Crystal & Symmetry & System & Method & Remark & Result \\
\hline
Hf2 S1 Te3 & #12 & +2% biaxial strain in the (100) plane & r2SCAN+D3(BJ) & doubtful: the result may have an error that comes from the set-up or the analysis & maximum distance from Hf to its first-shell neighbors 2.930 angstrom \\
Fe1 Hf3 Ir2 & #123 & +2.4% biaxial strain in the (001) plane & r²SCAN & doubtful & maximum distance from Hf to its first-shell neighbors 3.302 angstrom \\
Sr3Ca3HfO8 & C2/m & +2% uniaxial strain along [001] & HSE & - & maximum distance from Hf to its first-shell neighbors 2.128 angstrom; mean transverse normal strain -0.444 % \\
Hf4 Mn1 & #72 & +0.5% biaxial strain in the (001) plane & GGA-PBEsol & - & maximum distance from Hf to its first-shell neighbors 3.471 angstrom; out-of-plane strain normal to (001) -0.605 % \\
Hf1 Se4 W1 & #10 & +0.75% biaxial strain in the (001) plane & r2SCAN+rVV10 & - & maximum distance from Hf to its first-shell neighbors 2.648 angstrom; out-of-plane strain normal to (001) -0.418 % \\
Hf2O3 & C2/m & -0.75% uniaxial strain along [010] & r²SCAN & - & maximum distance from Hf to its first-shell neighbors 2.231 angstrom; mean transverse normal strain 0.260 % \\
Hf2 Te1 & #12 & +3% biaxial strain in the (001) plane & r²SCAN & - & maximum distance from Hf to its first-shell neighbors 3.864 angstrom; out-of-plane strain normal to (001) -2.129 % \\
Hf1 S3 & #11 & +0.5% uniaxial strain along [010] & HSE06+D3 & - & maximum distance from Hf to its first-shell neighbors 2.694 angstrom; mean transverse normal strain -0.105 % \\
Hf1 Se8 Ta1 Ti1 Zr1 & #8 & at 1 GPa & r2SCAN+D3(BJ) & - & maximum distance from Hf to its first-shell neighbors 2.680 angstrom; relative volume change -2.703 % \\
Hf1 S3 Te3 Zr2 & #8 & at 3 GPa & r2SCAN+D3(BJ) & - & maximum distance from Hf to its first-shell neighbors 2.496 angstrom; relative volume change -7.895 % \\
Hf2 O8 Si1 Ti1 & #10 & at 6 GPa & r²SCAN & - & maximum distance from Hf to its first-shell neighbors 2.083 angstrom; relative volume change -2.278 % \\